Relaxed structures from a DFT study of interstitial Na at the Zn core of the 30° Shockley partial in ZnTe (F-43m)

They can include metastable forms and reference structures, such as a clean host or a free molecule. Learned potentials proposed many of the starting structures, and made any amorphous part.

The defect in the perfect supercell (NaTe288Zn288), relaxed in r2SCAN:
577
Lattice="22.469 -21.184 0 22.469 21.184 0 0 0 17.2967" pbc="T T T"
Te 22.464 -18.54 0
Zn 24.959 -17.668 -0.001
Te 17.475 -15.002 0
Te 24.948 -15.019 -0.001
Zn 27.445 -14.168 -0.001
Zn 19.97 -14.122 0
Te 12.482 -11.472 0
Te 19.966 -11.474 -0.001
Zn 14.977 -10.591 0
Zn 22.456 -10.589 -0.001
Zn 29.78 -10.647 0
Na 32.454 -9.709 -0.002
Te 14.979 -7.944 -0.001
Te 22.464 -7.942 -0.001
Te 29.937 -7.924 0.003
Zn 9.988 -7.061 0
Zn 17.473 -7.061 -0.001
Zn 24.953 -7.054 -0.001
Te 9.987 -4.413 0
Te 17.476 -4.414 -0.001
Te 24.962 -4.409 0
Te 39.949 -4.41 0
Te 32.455 -4.299 0.001
Zn 4.995 -3.532 0
Zn 12.484 -3.534 -0.001
Zn 19.97 -3.53 -0.001
Zn 27.452 -3.519 0.001
Zn 34.992 -3.494 0.001
Te 4.994 -0.883 0
Te 12.485 -0.885 -0.002
Te 19.973 -0.882 0
Te 27.46 -0.876 0.001
Te 34.96 -0.857 0.001
Te 42.442 -0.882 0
Zn 0.001 -0.004 0
Zn 7.49 -0.007 -0.001
Zn 14.982 -0.007 -0.002
Zn 22.468 0.003 0.001
Zn 29.953 0.014 0.001
Zn 37.461 0.016 0
Te 7.489 2.644 -0.002
Te 14.985 2.643 -0.002
Te 22.471 2.65 0.001
Te 29.958 2.658 0.001
Te 37.452 2.658 0
Zn 9.988 3.508 -0.002
Zn 17.481 3.525 0
Zn 24.966 3.535 0.001
Zn 32.456 3.538 0
Zn 39.949 3.536 0.001
Te 9.988 6.166 0
Te 17.482 6.176 0.001
Te 24.968 6.181 0.001
Te 32.455 6.184 0
Zn 12.486 7.027 0.001
Zn 19.981 7.061 0.001
Zn 27.464 7.067 0
Zn 34.952 7.065 0
Te 12.506 9.695 0.002
Te 19.98 9.709 0.001
Te 27.464 9.713 0
Zn 15.018 10.603 0.002
Zn 22.478 10.594 0.001
Zn 29.961 10.595 0
Te 14.991 13.245 0.001
Te 22.473 13.242 0
Te 29.96 13.242 0
Zn 17.497 14.13 0
Zn 24.97 14.125 0
Te 24.968 16.772 0
Zn 19.98 17.656 0
Zn 21.219 -17.655 2.163
Te 21.215 -15.007 2.163
Te 28.704 -15.012 2.165
Zn 16.226 -14.121 2.163
Zn 23.708 -14.128 2.165
Te 16.224 -11.474 2.162
Te 23.693 -11.478 2.167
Te 31.196 -11.491 2.179
Zn 11.235 -10.59 2.162
Zn 18.718 -10.591 2.162
Zn 26.174 -10.584 2.193
Te 11.235 -7.943 2.162
Te 18.721 -7.944 2.161
Te 26.203 -7.94 2.163
Te 33.714 -7.925 2.181
Zn 13.731 -7.062 2.162
Zn 21.214 -7.059 2.163
Zn 28.688 -7.044 2.193
Zn 36.237 -7.046 2.164
Te 6.242 -4.413 2.162
Te 13.732 -4.415 2.161
Te 21.219 -4.412 2.161
Te 28.704 -4.403 2.166
Te 36.205 -4.405 2.167
Zn 8.739 -3.534 2.162
Zn 16.227 -3.534 2.161
Zn 23.711 -3.526 2.163
Zn 31.186 -3.495 2.196
Zn 38.709 -3.523 2.164
Te 1.249 -0.883 2.163
Te 8.739 -0.884 2.161
Te 16.23 -0.886 2.16
Te 23.716 -0.88 2.162
Te 31.203 -0.858 2.169
Te 38.699 -0.879 2.163
Zn 3.745 -0.005 2.162
Zn 11.236 -0.009 2.161
Zn 18.725 -0.002 2.162
Zn 26.21 0.006 2.164
Zn 33.706 0.013 2.167
Zn 41.198 0.002 2.163
Te 3.743 2.644 2.162
Te 11.237 2.643 2.162
Te 18.727 2.646 2.162
Te 41.193 2.649 2.163
Te 26.214 2.652 2.163
Te 33.704 2.657 2.163
Zn 6.239 3.518 2.162
Zn 13.736 3.516 2.16
Zn 21.223 3.531 2.163
Zn 28.709 3.539 2.163
Zn 36.202 3.537 2.163
Te 13.739 6.17 2.162
Te 21.225 6.179 2.163
Te 28.711 6.184 2.162
Te 36.199 6.183 2.163
Zn 8.735 7.022 2.163
Zn 16.239 7.053 2.163
Zn 23.722 7.063 2.163
Zn 31.207 7.066 2.163
Te 16.239 9.705 2.165
Te 23.722 9.711 2.162
Te 31.208 9.712 2.162
Zn 18.741 10.593 2.163
Zn 26.218 10.595 2.162
Te 18.73 13.241 2.164
Te 26.216 13.242 2.162
Zn 21.229 14.125 2.163
Zn 28.713 14.123 2.163
Te 21.223 16.772 2.163
Zn 23.721 17.653 2.163
Zn 11.323 10.536 2.312
Te 22.468 -18.537 4.325
Zn 24.964 -17.658 4.324
Te 17.472 -15.006 4.325
Te 24.961 -15.008 4.324
Zn 19.967 -14.124 4.325
Zn 27.453 -14.129 4.329
Te 12.481 -11.473 4.325
Te 19.961 -11.477 4.326
Te 27.453 -11.478 4.327
Zn 14.976 -10.592 4.324
Zn 22.45 -10.591 4.331
Zn 29.938 -10.583 4.346
Te 14.978 -7.945 4.324
Te 22.462 -7.944 4.324
Te 29.951 -7.94 4.334
Zn 9.987 -7.062 4.324
Zn 17.473 -7.063 4.323
Zn 24.953 -7.055 4.331
Te 9.986 -4.415 4.324
Te 17.475 -4.416 4.322
Te 24.96 -4.41 4.325
Te 32.455 -4.404 4.329
Te 39.949 -4.411 4.326
Zn 4.995 -3.533 4.325
Zn 12.483 -3.536 4.323
Zn 19.969 -3.531 4.324
Zn 27.451 -3.521 4.333
Zn 34.955 -3.52 4.331
Te 4.993 -0.885 4.324
Te 12.484 -0.887 4.323
Te 19.973 -0.883 4.323
Te 27.459 -0.876 4.327
Te 34.952 -0.878 4.326
Te 42.443 -0.882 4.325
Zn 0.002 -0.001 4.325
Zn 7.49 -0.008 4.324
Zn 14.981 -0.008 4.322
Zn 22.467 0.001 4.325
Zn 29.951 0.017 4.334
Zn 37.451 0.004 4.325
Te 7.489 2.643 4.324
Te 14.982 2.641 4.323
Te 22.47 2.648 4.325
Te 37.447 2.65 4.325
Te 29.956 2.659 4.327
Zn 9.986 3.515 4.324
Zn 17.479 3.524 4.324
Zn 24.965 3.533 4.325
Zn 32.455 3.538 4.326
Zn 39.944 3.531 4.325
Te 9.986 6.17 4.328
Te 17.481 6.175 4.325
Te 24.967 6.18 4.325
Te 32.454 6.183 4.325
Zn 12.492 7.011 4.333
Zn 19.979 7.06 4.325
Zn 27.463 7.065 4.324
Zn 34.951 7.064 4.325
Te 19.98 9.708 4.325
Te 27.464 9.712 4.324
Zn 15.03 10.6 4.336
Zn 22.477 10.593 4.324
Zn 29.96 10.594 4.324
Te 14.986 13.242 4.331
Te 22.472 13.241 4.325
Te 29.959 13.241 4.324
Zn 17.489 14.128 4.327
Zn 24.969 14.124 4.324
Te 24.967 16.771 4.325
Zn 19.979 17.656 4.325
Zn 32.436 -7.045 4.351
Te 12.537 9.67 4.407
Zn 21.219 -17.655 6.487
Te 21.217 -15.007 6.486
Te 28.708 -15.009 6.487
Zn 16.224 -14.123 6.487
Zn 23.71 -14.125 6.487
Te 16.222 -11.476 6.487
Te 23.709 -11.476 6.486
Te 31.203 -11.479 6.489
Zn 11.233 -10.592 6.486
Zn 18.715 -10.593 6.488
Zn 26.2 -10.591 6.49
Zn 33.69 -10.584 6.518
Te 11.233 -7.945 6.486
Te 18.72 -7.946 6.486
Te 26.206 -7.944 6.488
Te 33.705 -7.941 6.491
Zn 13.729 -7.064 6.486
Zn 21.213 -7.06 6.487
Zn 28.695 -7.052 6.498
Zn 36.205 -7.054 6.492
Te 6.242 -4.415 6.487
Te 13.73 -4.417 6.485
Te 21.217 -4.413 6.486
Te 28.706 -4.408 6.489
Te 36.201 -4.411 6.489
Zn 8.738 -3.535 6.486
Zn 16.226 -3.536 6.484
Zn 23.71 -3.527 6.488
Zn 31.2 -3.52 6.493
Zn 38.701 -3.526 6.488
Te 1.248 -0.883 6.487
Te 8.738 -0.886 6.486
Te 16.229 -0.889 6.483
Te 23.715 -0.881 6.487
Te 31.205 -0.877 6.488
Te 38.697 -0.881 6.487
Zn 3.745 -0.004 6.487
Zn 11.235 -0.009 6.486
Zn 18.724 -0.004 6.485
Zn 26.209 0.005 6.489
Zn 33.702 0.006 6.488
Zn 41.195 0.001 6.487
Te 3.743 2.646 6.486
Te 11.236 2.641 6.486
Te 18.726 2.645 6.486
Te 41.192 2.648 6.487
Te 26.212 2.651 6.488
Te 33.702 2.651 6.487
Zn 6.239 3.523 6.486
Zn 13.736 3.51 6.489
Zn 21.222 3.529 6.486
Zn 28.707 3.538 6.489
Zn 36.199 3.533 6.487
Te 13.742 6.16 6.496
Te 21.224 6.177 6.486
Te 28.709 6.184 6.487
Te 36.197 6.179 6.487
Zn 8.733 7.053 6.49
Zn 16.238 7.053 6.489
Zn 23.721 7.062 6.486
Zn 31.206 7.064 6.487
Te 16.248 9.704 6.498
Te 23.723 9.709 6.485
Te 31.206 9.711 6.487
Zn 18.745 10.593 6.492
Zn 26.218 10.594 6.486
Te 18.73 13.24 6.488
Te 26.215 13.241 6.486
Zn 21.228 14.125 6.487
Zn 28.712 14.122 6.487
Te 21.223 16.771 6.487
Zn 23.721 17.653 6.487
Te 22.467 -18.537 8.648
Zn 24.962 -17.657 8.648
Te 17.473 -15.006 8.649
Te 24.962 -15.008 8.647
Zn 19.968 -14.124 8.648
Zn 27.455 -14.126 8.647
Te 12.479 -11.475 8.649
Te 19.967 -11.476 8.647
Te 27.456 -11.477 8.647
Zn 14.973 -10.593 8.648
Zn 22.46 -10.592 8.647
Zn 29.946 -10.591 8.647
Te 14.976 -7.946 8.648
Te 22.463 -7.945 8.648
Te 29.955 -7.944 8.65
Zn 9.986 -7.064 8.648
Zn 17.471 -7.063 8.647
Zn 24.954 -7.057 8.649
Zn 32.447 -7.052 8.649
Te 9.986 -4.416 8.648
Te 17.473 -4.416 8.647
Te 24.961 -4.412 8.649
Te 32.454 -4.409 8.649
Te 39.947 -4.413 8.649
Zn 4.995 -3.533 8.649
Zn 12.482 -3.537 8.647
Zn 19.968 -3.531 8.647
Zn 27.453 -3.524 8.65
Zn 34.951 -3.524 8.649
Te 4.993 -0.885 8.648
Te 12.484 -0.889 8.647
Te 19.971 -0.884 8.648
Te 27.459 -0.879 8.649
Te 34.951 -0.88 8.649
Te 42.441 -0.883 8.649
Zn 0 -0.001 8.649
Zn 7.49 -0.006 8.647
Zn 14.982 -0.015 8.646
Zn 22.466 0.001 8.648
Zn 29.954 0.007 8.649
Zn 37.449 0.003 8.649
Te 7.489 2.644 8.647
Te 14.986 2.633 8.647
Te 22.469 2.648 8.649
Te 37.447 2.649 8.649
Te 29.957 2.652 8.649
Zn 9.986 3.52 8.647
Zn 17.481 3.523 8.649
Zn 24.964 3.533 8.649
Zn 32.453 3.534 8.649
Zn 39.944 3.531 8.649
Te 9.987 6.172 8.648
Te 17.483 6.172 8.65
Te 24.966 6.18 8.649
Te 32.453 6.18 8.649
Zn 12.483 7.048 8.649
Zn 19.98 7.058 8.649
Zn 27.461 7.066 8.649
Zn 34.949 7.062 8.649
Te 12.492 9.701 8.649
Te 19.988 9.706 8.649
Te 27.463 9.712 8.649
Zn 14.99 10.595 8.65
Zn 22.483 10.593 8.649
Zn 29.959 10.593 8.649
Te 14.983 13.24 8.65
Te 22.473 13.24 8.649
Te 29.959 13.24 8.649
Zn 17.484 14.126 8.649
Zn 24.97 14.124 8.649
Te 24.967 16.771 8.649
Zn 19.976 17.655 8.649
Zn 21.219 -17.654 10.81
Te 21.218 -15.007 10.81
Te 28.708 -15.009 10.808
Zn 16.225 -14.123 10.81
Zn 23.712 -14.124 10.808
Te 16.222 -11.476 10.809
Te 23.71 -11.476 10.808
Te 31.204 -11.479 10.806
Zn 11.233 -10.592 10.811
Zn 18.715 -10.593 10.807
Zn 26.202 -10.59 10.803
Zn 33.689 -10.583 10.78
Te 11.233 -7.944 10.811
Te 18.72 -7.945 10.809
Te 26.207 -7.943 10.809
Te 33.705 -7.94 10.809
Zn 13.729 -7.064 10.81
Zn 21.213 -7.06 10.808
Zn 28.697 -7.052 10.802
Zn 36.206 -7.054 10.808
Te 6.242 -4.414 10.81
Te 13.73 -4.416 10.81
Te 21.216 -4.413 10.809
Te 28.706 -4.408 10.811
Te 36.202 -4.41 10.81
Zn 8.738 -3.535 10.81
Zn 16.226 -3.536 10.81
Zn 23.709 -3.527 10.809
Zn 31.2 -3.52 10.805
Zn 38.702 -3.526 10.81
Te 1.249 -0.883 10.81
Te 8.738 -0.886 10.809
Te 16.229 -0.888 10.81
Te 23.715 -0.881 10.81
Te 31.204 -0.876 10.81
Te 38.697 -0.881 10.81
Zn 3.745 -0.003 10.81
Zn 11.235 -0.009 10.808
Zn 18.724 -0.004 10.81
Zn 26.209 0.005 10.81
Zn 33.702 0.006 10.809
Zn 41.195 0.001 10.81
Te 3.744 2.646 10.809
Te 11.236 2.641 10.807
Te 18.727 2.644 10.811
Te 41.192 2.648 10.811
Te 26.213 2.651 10.811
Te 33.702 2.651 10.81
Zn 6.239 3.523 10.807
Zn 13.736 3.51 10.805
Zn 21.223 3.529 10.812
Zn 28.707 3.538 10.808
Zn 36.199 3.533 10.81
Te 13.742 6.16 10.8
Te 21.224 6.177 10.812
Te 28.709 6.184 10.81
Te 36.198 6.179 10.81
Zn 8.733 7.053 10.804
Zn 16.238 7.054 10.811
Zn 23.721 7.062 10.812
Zn 31.206 7.064 10.81
Te 16.248 9.704 10.802
Te 23.723 9.71 10.812
Te 31.206 9.711 10.811
Zn 18.745 10.594 10.807
Zn 26.219 10.594 10.812
Te 18.73 13.24 10.81
Te 26.216 13.241 10.811
Zn 21.228 14.125 10.81
Zn 28.712 14.122 10.811
Te 21.223 16.772 10.81
Zn 23.721 17.654 10.81
Zn 29.94 -10.581 12.947
Zn 32.437 -7.043 12.947
Te 12.54 9.67 12.888
Te 22.468 -18.536 12.972
Zn 24.964 -17.657 12.971
Te 17.472 -15.006 12.972
Te 24.962 -15.007 12.97
Zn 19.967 -14.124 12.97
Zn 27.455 -14.129 12.966
Te 12.481 -11.473 12.973
Te 19.962 -11.476 12.969
Te 27.455 -11.477 12.967
Zn 14.977 -10.592 12.972
Zn 22.451 -10.59 12.962
Te 14.978 -7.945 12.972
Te 22.462 -7.943 12.97
Te 29.952 -7.939 12.967
Zn 9.987 -7.062 12.972
Zn 17.473 -7.063 12.971
Zn 24.953 -7.055 12.966
Te 9.987 -4.414 12.972
Te 17.475 -4.415 12.972
Te 24.96 -4.41 12.972
Te 32.455 -4.402 12.969
Te 39.95 -4.41 12.972
Zn 4.995 -3.533 12.972
Zn 12.483 -3.535 12.971
Zn 19.97 -3.531 12.972
Zn 27.451 -3.521 12.968
Zn 34.956 -3.519 12.967
Te 4.994 -0.884 12.972
Te 12.485 -0.886 12.97
Te 19.973 -0.883 12.972
Te 27.459 -0.877 12.972
Te 34.952 -0.877 12.972
Te 42.443 -0.881 12.972
Zn 0.002 0 12.972
Zn 7.49 -0.007 12.971
Zn 14.981 -0.008 12.971
Zn 22.468 0.002 12.973
Zn 29.951 0.017 12.965
Zn 37.451 0.005 12.972
Te 7.489 2.643 12.969
Te 14.983 2.642 12.972
Te 22.471 2.649 12.974
Te 29.956 2.66 12.97
Te 37.447 2.65 12.972
Zn 9.986 3.515 12.969
Zn 17.48 3.525 12.972
Zn 24.966 3.534 12.973
Zn 32.455 3.538 12.971
Zn 39.944 3.532 12.972
Te 9.986 6.17 12.966
Te 17.482 6.175 12.973
Te 24.968 6.181 12.973
Te 32.455 6.183 12.972
Zn 12.492 7.01 12.963
Zn 19.979 7.061 12.973
Zn 27.463 7.065 12.973
Zn 34.951 7.064 12.972
Te 19.98 9.709 12.973
Te 27.464 9.712 12.973
Zn 15.031 10.602 12.965
Zn 22.477 10.594 12.973
Zn 29.96 10.594 12.973
Te 14.986 13.244 12.971
Te 22.473 13.241 12.972
Te 29.959 13.241 12.973
Zn 17.489 14.129 12.972
Zn 24.97 14.124 12.972
Te 24.967 16.771 12.972
Zn 19.98 17.657 12.972
Zn 11.322 10.526 14.984
Zn 21.219 -17.655 15.133
Te 21.215 -15.007 15.133
Te 28.706 -15.011 15.13
Zn 16.227 -14.121 15.134
Zn 23.709 -14.127 15.129
Te 16.224 -11.474 15.134
Te 23.694 -11.477 15.127
Te 31.196 -11.491 15.117
Zn 11.235 -10.59 15.135
Zn 18.718 -10.591 15.133
Zn 26.174 -10.582 15.1
Te 11.235 -7.943 15.135
Te 18.722 -7.944 15.134
Te 26.204 -7.939 15.133
Te 33.715 -7.929 15.116
Zn 13.731 -7.062 15.134
Zn 21.214 -7.059 15.132
Zn 28.69 -7.046 15.111
Zn 36.231 -7.045 15.136
Te 6.243 -4.413 15.135
Te 13.732 -4.414 15.133
Te 21.219 -4.412 15.134
Te 28.704 -4.404 15.134
Te 36.205 -4.404 15.132
Zn 8.739 -3.533 15.134
Zn 16.227 -3.534 15.133
Zn 23.711 -3.526 15.134
Zn 31.185 -3.494 15.103
Zn 38.708 -3.522 15.133
Te 1.249 -0.883 15.135
Te 8.739 -0.884 15.133
Te 16.23 -0.886 15.133
Te 23.716 -0.88 15.135
Te 31.203 -0.857 15.129
Te 38.699 -0.878 15.134
Zn 3.746 -0.004 15.133
Zn 11.237 -0.008 15.132
Zn 18.725 -0.002 15.134
Zn 26.21 0.007 15.134
Zn 33.706 0.013 15.131
Zn 41.198 0.003 15.134
Te 3.743 2.645 15.133
Te 11.238 2.643 15.132
Te 18.728 2.647 15.134
Te 41.192 2.649 15.134
Te 26.214 2.652 15.136
Te 33.704 2.657 15.134
Zn 6.24 3.518 15.131
Zn 13.736 3.518 15.134
Zn 21.224 3.531 15.135
Zn 28.709 3.539 15.134
Zn 36.202 3.537 15.134
Te 13.739 6.172 15.135
Te 21.225 6.179 15.135
Te 28.711 6.184 15.135
Te 36.2 6.183 15.135
Zn 8.738 7.021 15.133
Zn 16.24 7.054 15.135
Zn 23.722 7.064 15.135
Zn 31.208 7.066 15.135
Te 16.24 9.706 15.136
Te 23.722 9.711 15.135
Te 31.208 9.712 15.135
Zn 18.741 10.594 15.136
Zn 26.218 10.595 15.135
Te 18.731 13.241 15.134
Te 26.216 13.242 15.135
Zn 21.23 14.126 15.134
Zn 28.713 14.124 15.135
Te 21.224 16.772 15.134
Zn 23.722 17.654 15.134
Te 27.357 -11.51 17.295
Zn 32.459 -6.871 17.294
